Formula & System & Functional & Remark & Isotropic C-13 hyperfine coupling of the atom with the most spin at charge state +1 [MHz] \\
\hline
Si vacancy near the interface of SiO2 on 4H-SiC(11-20) & at a depth of 3.8 Å in the 4H-SiC from interface 2, site bound to 4 C & HSE06 hybrid DFT & one site in one model; the defect moves or rebonds away from this site; this method missed its lab check & 119.1 \\